amorphous InGaZnO4 of low density (4.75 g/cm³), O atom (bonded to 2 In and 1 Ga; 3.56 Å from the defect) at interstitial H (charge +1; as a hydroxyl; nearest metals Ga at 2.5 Å, Ga at 2.7 Å, In at 2.8 Å, Ga at 3.3 Å and Ga at 3.9 Å) by LAK on r2SCAN geometries (remark: such values missed their lab check; a learned potential made the glass; includes a lasting rearrangement of the glass) → ¹⁷O NMR quadrupolar coupling parameter C_Q 5.51 MHz
amorphous phase of In-Ga-Zn-O with 2:1:1 cation stoichiometry, O atom (bonded to 3 In at 2.07 to 2.17 Å), melt-quench model no. 1, without defects by r2SCAN with semicore states (remark: such values missed their lab check; a learned potential made the glass) → ¹⁷O NMR quadrupolar coupling parameter C_Q 4.31 MHz
amorphous phase of In-Ga-Zn-O with 4:1:1 cation stoichiometry, O atom (bonded to 3 In; 1.74 Å from the defect) at interstitial H (charge +1; as a hydroxyl; nearest metals In at 2.6 Å, In at 2.6 Å, In at 2.7 Å, In at 3.2 Å and In at 3.5 Å) by HSE06 on r2SCAN geometries (remark: such values missed their lab check; a learned potential made the glass; the structure isn't a minimum in HSE06; the sign means little, as η is near 1) → ¹⁷O NMR quadrupolar coupling parameter C_Q -4.15 MHz